Compound & Space group & Functional & Mean plasma frequency [eV] \\
\hline
TaMgBa$_2$O$_6$ & Fm$\bar{3}$m & r²SCAN, from the Fermi surface & 1.82 \\
Sc4Zr5 & R-3m & r²SCAN, from the Fermi surface & 2.78 \\
Mg2PbN & P63/mmc & r²SCAN, from the Fermi surface & 6.08 \\
HgBiBa$_2$O$_6$ & Fm$\bar{3}$m & r²SCAN+rVV10, from the Fermi surface & 3.38 \\
Zn$_4$Pt & I4/m & r²SCAN, from the Fermi surface & 6.56 \\
Sc3SeS3 & I4132 & r²SCAN, from the Fermi surface & 2.53 \\
SnBiSe$_2$ & P4/mmm & r²SCAN+rVV10, from the Fermi surface & 5.44 \\
Sn$_5$Sb$_6$ & P4/nmm & r²SCAN, from the Fermi surface & 7.09 \\
B2 zirconium cobalt & Pm$\bar{3}$m & r²SCAN, from the Fermi surface & 5.11 \\
tungsten mononitride & Pm$\bar{3}$m & r²SCAN, from the Fermi surface & 5.46 \\
Ag4Au2Bi & Cmcm & r²SCAN, from the Fermi surface & 5.79 \\
L10 NiCo & - & r²SCAN, from the Fermi surface & 7.44 \\